Crystal	Symmetry	Theory	Mean ε2 of the transitions between bands from 800 to 2500 nm	Mean absorption of a small sphere in water from 700 to 1350 nm [μm² per μm³]	Mean absorption of a small sphere in water from 400 to 700 nm [μm² per μm³]
Ti₃MoNi	Cmcm, orthorhombic	r2SCAN	60.9	3.3	10.4
ordered Hg₀.₂Cd₀.₈	I4/mmm, tetragonal	r2SCAN	29.4	2.6	5.7
Ag₃TeSe₄	Cmmm, orthorhombic	r2SCAN+rVV10	34.2	4.6	17.0
Sc₃Ir₂Cu	P3̄m1, trigonal	r2SCAN	34.5	5.4	21.6